Simulation summary

Task: estimate the rev-vdW-DF2 result for the band of the O-H stretch of weakly hydrogen-bonded OH bonded to Si (the higher in wavenumber of 2 such; one mode per cell) at the reacting site before the step O-Hf(C5H5)2Cl* + H2O → O-Hf(C5H5)2(OH)* + HCl (earlier: HfCp2Cl2 binds at O-H and loses Cl as HCl) on α-cristobalite SiO2(101) with 4.9 single silanols per nm² (1.6 nm² cell).
Answer: mean bond distance of the stretching bonds 0.978 Å